Simulation summary

r2SCAN (VASP, relaxed, k points: 4) predicts that Al_Si at the a-Ti₀.₅₀Si₀.₅₀/Si contact (plane 3, site 1, 4 Si neighbours, sample 11) has an impurity segregation energy from the bulk of -0.64 eV, a Φ_Bn shift of 0.218 eV and a dopant-induced volume change ΔV of 1.62 Å³.

r2SCAN (our DFT code, on VASP's structure, k points: 4) gives substitutional S on Ge site 3 of plane 3, with 3 Ge and 1 Si nearest neighbors, in sample 4 of an amorphous Ti₀.₆₂(Si,Ge)0.38 contact to Si₀.₅Ge₀.₅ an impurity segregation energy from the bulk of -1.23 eV and a Φ_Bn shift of -0.356 eV.

BEEF-vdW (VASP) gives O2 on Ta(110), with oxygen at 3/4 ML an O₂ dissociation barrier of 0.00 eV, an E_ads(O₂, dissociative) of -7.22 eV and a work function before O₂ adsorption of 5.64 eV.

HSE06 (VASP, unrelaxed, k points: 2) gives P substituting for Si in atomic layer 1 of the interface between amorphous Ni₀.₅₀Si₀.₅₀ and Si (site 3, coordinated by 2 Ni and 2 Si, sample 2) an impurity segregation energy from the bulk of -0.66 eV and a Φ_Bn shift of -0.300 eV.

the mean of r2SCAN and BEEF-vdW predicts that chemisorbed O on 1 ML Tc/Pt(111) strained by +2% has an E_ad of O at 1/4 ML coverage of -3.99 eV, an oxygen adsorption energy for the coverage step from 1/4 to 1/2 ML of -3.49 eV, an adsorption energy of oxygen on increasing the coverage from 1/2 to 1 ML of -3.07 eV, a work function at 1/4 ML relative to the clean surface of -0.11 eV, a wavenumber of the perpendicular mode of adsorbed O at 1/4 ML of 439 cm-1 and a ΔE_swap of the top two layers with O adsorbed of 0.59 eV atom⁻¹.

r²SCAN predicts that P_Si at the a-Ti₀.₃₃Si₀.₆₇/Si contact (plane 1, site 1, 4 Si neighbours, sample 3) has a dopant-induced volume change ΔV of -2.01 Å³, a residual energy E_res after removing the dopant of 0.0017 eV and a magnitude of the residual volume change after removing the dopant of 0.13 Å³.

MP2 (Psi4, basis: jun-cc-pV(Q+d)Z) gives the pathway for GeH(CH₃) insertion into the H₃C-SiH₃ bond a reaction energy ΔE of -155.29 kJ mol⁻¹.

r2SCAN (VASP, on a learned potential's structure, cutoff ev: 450, mesh ang: 32, semicore: True) gives the S-doped Mo Σ27(552) grain boundary (compact substitutional site) a segregation energy per defect of -2.63 eV.

r²SCAN gives C substituting for Si in atomic layer 1 of the interface between amorphous Hf₀.₅₀Si₀.₅₀ and Si (site 2, coordinated by 3 Hf and 3 Si, sample 3) a dopant-induced volume change ΔV of -9.00 Å³, a residual energy E_res after removing the dopant of 0.0012 eV and a magnitude of the residual volume change after removing the dopant of 0.45 Å³.

r2SCAN (our DFT code, on a learned potential's structure) predicts that a (20-21) grain boundary in Ru with C in hole 1 has a resistance-area product of 0.558 fΩ m².

PET-MAD (a learned potential) predicts that a Σ5(310) grain boundary in Cu, second form, with C in hole 2 and S for its tight atom has a segregation energy per defect of -0.46 eV, a boundary energy γ of 0.55 J m-2 and an excess volume per unit grain boundary area of 1.38 Å.

r2SCAN (VASP, relaxed) predicts that the P_Si point defect in layer 1 of Si₀.₅Ge₀.₅/a-Ti₀.₆₂(Si,Ge)0.38 interface sample 1 (site 3, coordination environment: 2 Ti, 1 Ge, 2 Si) has an impurity segregation energy from the bulk of -1.22 eV, a Φ_Bn shift of -0.190 eV and a dopant-induced volume change ΔV of -1.94 Å³.